| compound | symmetry | system | method | remark | result |
|---|---|---|---|---|---|
| ligand redistribution TaBr5(g) + AlH3(g) → TaHBr4(g) + AlH2Br(g) | - | - | r2SCAN-D4//ωB97X-D3(BJ) | not checked against measurements | reaction enthalpy ΔH_r (298 K) -46.6 kJ/mol |
| Y4PdGa12 | Im-3m | r2SCAN structure | hybrid DFT (HSE06) | - | ρ₀ × λ, isotropic constant electron mean free path 26.8 ×10⁻¹⁶ Ω m² |
| amorphous indium gallium zinc oxide with an atomic ratio of In:Ga:Zn = 5:1:6 | - | Zn atom (neighbours O at 1.97, 2.00, 2.09 and 2.19 Å; H at 1.82 Å; nearest metal In at 3.02 Å; 1.82 Å from the defect) at an O vacancy holding two H (charge 0; as two H on metals; the missing O was bonded to 1 In and 3 Zn; nearest metals Zn at 1.9 Å, Zn at 1.9 Å, In at 2.1 Å, Zn at 2.2 Å and In at 3.6 Å) | LAK ΔSCF on r2SCAN geometries | not checked against measurements; a learned potential made the glass | core-electron binding energy shift ΔCEBE of Zn 2p from the Zn mean in the defect-free film -0.13 eV |
| monoclinic HfO2(010) between Mo(110) electrodes | - | Mo atom (bonded to 13 Mo at 2.54 to 3.25 Å; 2.2 Å into the electrode from the electrode's outer plane) in a stack | DFT (r2SCAN) | one small model of the interface | Bader charge on Mo in the ground state 0.02 e |
| [Cr(H2PO4)(H2O)5]²⁺ complex in water | - | octahedral, quartet, ligand bound by 1 phosphoryl O, protonated at phosphoryl O ×2; ligand, in any protonation state: phosphate | B3LYP-D4/C-PCM with 12 explicit outer waters | - | mean coordination bond length ⟨Cr–O(phosphoryl)⟩ 1.924 Å; mean Cr–O(water) bond distance 2.010 Å; number of hydrogen bonds accepted from the solute by outer-shell water molecules 10; number of hydrogen bonds accepted from outer-sphere water molecules 3 |
| unsupported 5-cation-layer (111) slab cleaved from ferroelectric o-ZrO2 (Pca21) | - | polar axis ∥ c, double-sided H2O adsorption at 2 per 46 Å² per face | one-shot HSE06 on r2SCAN+rVV10 orbitals and geometries | not checked against measurements; it may have no barrier to the lower form; sensitive to the arrangement of H; only metastable; the k-mesh can miss a band edge | electron affinity from the bulk CBM at the positive polar surface 1.67 eV; EA (bulk band edge, negative polar face) 2.95 eV |
| am-InGaZnO4 | - | O atom (bonded to 1 Ga and 2 Zn; 3.23 Å from the defect) at interstitial H (charge -1; as a hydroxyl; nearest metals Zn at 2.3 Å, Ga at 2.3 Å, Ga at 2.5 Å, Ga at 2.6 Å and Zn at 2.9 Å) | DFT (r2SCAN) | not checked against measurements; a learned potential made the glass; it may ionize in a larger cell; metals trap two of the electrons, and in HSE06 such forms are almost never as stable as charge +1; without the cell's charged background, about 0.2 eV higher per unit of positive charge; with the core hole its sign may differ | initial-state contribution to the O 1s binding energy shift from the average over O atoms in the defect-free film -0.67 eV; initial-state ΔBE(O 1s) vs. the same atom without the defect -0.47 eV |
| MoP | P-6m2 | self-supporting film (orientation (0001), thickness 0.48 nm), 3 atomic layers, symmetric Mo termination | DFT (r2SCAN) | - | optimized spacing between layers 1 and 2, counted from the top surface 1.458 Å; optimized spacing between layers 2 and 3, counted from the top surface 1.458 Å |
| zinc-blende GeSi | F-43m | Ga dopant on a Si site next to a Si vacancy defect, chemically ordered alloy, total spin moment of 0 μ_B in the +1 charge state and 1 μ_B in the 0 charge state | HISS | the same atoms are lower as another defect; such barriers missed their lab check, and real ones can be far lower | Marcus barrier for conduction-band electron capture by the +1 charge state 1.94 eV; hole capture barrier E_b (classical, CCD, initial charge state q = 0) 0.10 eV; activation barrier for capture of a hole at charge 0, Marcus model 0.05 eV |
| short-circuited metal-ferroelectric-metal capacitor of P4mm BaTiO3(001) with RuO2-terminated SrRuO3(001) as the metal | - | 17 cation planes thick, ending in BaO, cubic perovskite SrRuO3 strained to fit the film, abrupt single-domain model, with Ca in place of all the outermost cations at its top interface, polarized toward the top interface | RPBE on r2SCAN+rVV10 geometries | not checked against measurements; sensitive to spin; a band edge may be pinned at the Fermi level | out-of-plane electric field in the film (negative when opposite to the polarization) -2.1 MV/cm |
| electron-impact dissociative attachment of Si(O)H2 gas forming SiH2 and O⁻ | - | - | CCSD(T)//ωB97X-D3(BJ) | not checked against measurements | thermochemical threshold at 0 K 4.85 eV |
| quartz (O2Si) | P3221 | As dopant on a Si site next to interstitial H, q = 0, point group C1 | HSE06 at r2SCAN's lattice | - | d(H–O) at the defect 0.967 Å; H···A distance (A = nearest acceptor faced by the defect H, here O) 1.733 Å |